| Crystal | Symmetry | System | Theory | Workfunction [eV] |
|---|---|---|---|---|
| (001)-oriented TaNi₃ surface | Pmmn | 13.5 Å thick film | r²SCAN | 4.4 |